formula & symmetry & method & enthalpy of formation [eV atom⁻¹] \\
\hline
As1 Ga5 P4 & Cm & DFT-PBEsol & -0.38 \\
C2 Si1 Ta1 Ti2 & P63mc & PET-MAD-S 1.6 (machine-learned potential) & -0.89 \\